First-principles data

* hafnium niobium aluminum carbide (HfNbAlC) (space group #164), at the lattice parameters of TiNbAlC: GGA-PBEsol N(E) within ~0.2 eV of E_F 0.339 states/eV per atom
* tungsten oxide (WO₂), 2D slab: GGA-PBEsol mean nearest-neighbour (NN) spacing 2.035 Å, separation of the outermost nuclei along the surface normal 2.458 Å, unit-cell parameter a 2.809 Å, average O-site bond length (3 nearest neighbors) 2.035 Å
* strontium titanium tin oxide (Sr₂TiSnO₆) (space group #225): GGA-PBE lowest optical phonon frequency at Γ (imaginary shown as negative) -130.1 cm-1, ε_∞ (isotropic average) 4.945, static refractive index n(0) averaged over directions 2.224, birefringence (n_e − n_o) 0.000
* LaNiGa2 (space group Cmmm), +1.5% biaxial strain in the (001) plane: MACE-MPA-0 (machine-learned potential) mean atomic volume 20 Å³/atom
* Sn2S3Se (space group Pmc21), +2% uniaxial strain along [010], other dimensions held: PBE+D3(BJ) computed band gap 0.6 eV
* molybdenum gallium phosphide (Mo₆GaP) (space group #200): rev-vdW-DF2 N(E) within ~0.2 eV of E_F 0.440 states/eV per atom
* ordered Zr₀.₅Ti₀.₅O₂ (space group #5): GGA-PBE harmonic average of the effective mass of holes over crystal directions 1.380 mₑ
* Mg3CdS4 (space group P-43m), -1.5% biaxial strain in the (111) plane: GGA-PBEsol computed band gap 2.6 eV
* AsAl₂BN₄ (space group #6), (001) in-plane biaxial strain of +1.5%: PBEsol0 computed band gap 2.9 eV
* sodium yttrium fluoride (NaYF₄) (space group #166): rVV10 computed band gap 6.4 eV
* magnesium zinc oxide (MgZn₂O₃) (space group #164), (0001) in-plane biaxial strain of +1.5%: GGA-PBEsol (remark: without LO-TO splitting) maximum zone-center phonon frequency (no LO-TO splitting) 545 cm-1
* Ba3GeO5 (space group I4/mcm), +1.5% biaxial strain in the (001) plane: PET-OMat-S (machine-learned potential) energy relative to the unstrained structure 2.180 meV/atom, avg. in-plane stress (+ = tension) 1.288 GPa